1. bare (110) face of RuAl, Si atom (in C4H12N2Si; bonded to 2 N, and to 2 Ru and Al of the surface) of reacted SiH2(NMe2)2 (split into C4H12N2Si (on Al and Ru) and 2 × H (on Ru)), coverage 1.00 per nm²: r²SCAN ΔSCF on r²SCAN+rVV10 geometries (remark: its lab check passed, but had no case like this; other products may be lower) Si 2p3/2 core-level binding energy (CLBE, Fermi-level reference, aligned to one measured peak) 100.02 eV